{"compound": "SiMe2(NMe2)2 adsorbed on bare NiAl(110)", "system": "associative (non-dissociative) adsorption at 1.08 nm⁻²", "method": "r2SCAN+rVV10", "shortest bond from adsorbate N to surface Al [Å]": 2.31, "largest change in Si-N bond length on adsorption [Å]": 0.074, "largest change in C-N bond length on adsorption [Å]": 0.042, "largest change in Si-C bond length on adsorption [Å]": -0.020}
{"compound": "CH3NH2 adsorbed on Al-terminated Al3Ta(110)", "method": "rev-vdW-DF2", "shortest bond from adsorbate N to surface Al [Å]": 2.08, "C-H bond length within the adsorbate [Å]": 1.10, "C-N bond length within the adsorbate [Å]": 1.49, "N-H bond length within the adsorbate [Å]": 1.03}
{"compound": "SiN adsorbed on RhAl(110) exposing both Al and Rh atoms", "method": "rev-vdW-DF2", "shortest bond from adsorbate N to surface Al [Å]": 1.96, "shortest bond from adsorbate N to surface Rh [Å]": 2.25, "shortest bond from adsorbate Si to surface Rh [Å]": 2.42, "shortest bond from adsorbate Si to surface Al [Å]": 2.67, "N-Si bond length within the adsorbate [Å]": 1.75}
{"compound": "CH3NH2 surface species on an Al3Ti(110) slab with aluminum termination", "method": "rev-vdW-DF2", "shortest bond from adsorbate N to surface Al [Å]": 2.08, "C-H bond length within the adsorbate [Å]": 1.10, "C-N bond length within the adsorbate [Å]": 1.49, "N-H bond length within the adsorbate [Å]": 1.03}